Computed values

CHGNet 0.3.0 (machine-learned potential) run on GeSi₄ (R3m), -0.75% uniaxial deformation along [112̄0] finished: total energy per atom referenced to zero strain = 0.252 meV atom⁻¹, uniaxial normal stress (compression negative) = -0.519 GPa